{"formula": "alpha-strontium metasilicate", "sg": "C2/c", "case": "Y replacing Sr (site 1 of 2), 1 out of 6", "xc": "HSE06", "computed widest gap near the Fermi level [eV]": 6.017, "computed gap between filled and empty levels [eV]": 0.000}
{"formula": "KCuTe", "sg": "P-6m2", "xc": "HSE06", "computed widest gap near the Fermi level [eV]": 1.562, "computed gap between filled and empty levels [eV]": 1.562}
{"formula": "MgSe4SiTl2", "sg": "I-42m", "case": "P replacing Se, 1 out of 16", "xc": "HSE06", "computed widest gap near the Fermi level [eV]": 0.941, "computed gap between filled and empty levels [eV]": 0.000}
{"formula": "phosphorus pentasulfide", "sg": "C2/c", "case": "Se replacing S (site 2 of 3), 1 out of 40", "xc": "r2SCAN+rVV10", "computed widest gap near the Fermi level [eV]": 1.922, "computed gap between filled and empty levels [eV]": 1.922}
{"formula": "SiGe", "sg": "Amm2", "case": "under +1.5% of biaxial strain in the (10-10) plane", "lab value": "Si0.5Ge0.5 (alloy, amorphous): optical gap = 1.45 eV (film, hydrogenated a-Si,Ge:H, about 50 at.% Ge, glow discharge, Tauc plot)", "xc": "HSE06", "computed widest gap near the Fermi level [eV]": 0.920, "computed gap between filled and empty levels [eV]": 0.920}
{"formula": "ScInN2", "sg": "Pmma", "xc": "HSE06", "computed widest gap near the Fermi level [eV]": 1.931, "computed gap between filled and empty levels [eV]": 1.931}
{"formula": "mercuric oxide", "sg": "P3_221", "case": "Te replacing O, 1 out of 12", "lab value": "undoped HgO (Pnma): band gap = 2.2 eV", "xc": "DD-RSH-CAM", "computed widest gap near the Fermi level [eV]": 2.390, "computed gap between filled and empty levels [eV]": 2.390}
{"formula": "zinc-blende cadmium telluride", "sg": "F-43m", "case": "Si replacing Te, 12.5% Si-doped", "lab value": "undoped CdTe (F-43m): band gap = 1.45 eV (bulk)", "xc": "HSE06", "computed widest gap near the Fermi level [eV]": 0.690, "computed gap between filled and empty levels [eV]": 0.000, "net spin moment of the cell [μB]": 2, "largest spin moment on one atom [μB]": 0.384}
{"formula": "I2O2Sr2Zn", "case": "2D form", "xc": "r2SCAN", "computed widest gap near the Fermi level [eV]": 2.157, "computed gap between filled and empty levels [eV]": 2.157}
{"formula": "scheelite-type YVO4", "sg": "I41/a", "case": "Te substituting for V, 1 in 4", "lab value": "undoped YVO4 (I41/amd): band gap = 3.8 eV", "xc": "HSE06", "computed widest gap near the Fermi level [eV]": 1.750, "computed gap between filled and empty levels [eV]": 1.552, "net spin moment of the cell [μB]": 1, "largest spin moment on one atom [μB]": 0.264}
{"formula": "Ba3InS4Cl", "sg": "I4/mcm", "case": "neutral Li interstitial, 36-atom cell", "xc": "sX-LDA", "computed widest gap near the Fermi level [eV]": 2.237, "computed gap between filled and empty levels [eV]": 0.652, "net spin moment of the cell [μB]": 1, "largest spin moment on one atom [μB]": 0.240}
{"formula": "SSeZn2", "sg": "Pmc2_1", "case": "Cu replacing Zn (site 3 of 4), 1 out of 16", "xc": "PBEsol", "computed widest gap near the Fermi level [eV]": 1.208, "computed gap between filled and empty levels [eV]": 0.000}